Calculated properties

## RhAl (Pm-3m, No. 221), Co dissolved, Δμi ≤ 0 and vacancy E_f ≥ 0 as the only bounds on the rich limits, no limits from other compounds
r²SCAN results
remark: this method missed its lab check; this route is in doubt
equilibrium activation energy Q for diffusion via Rh vacancies in the Rh-rich limit, measured from its lowest-energy site: 6.65 eV
Al-rich equilibrium activation enthalpy of diffusion via V_Rh, with its most stable site as the zero of energy: 3.62 eV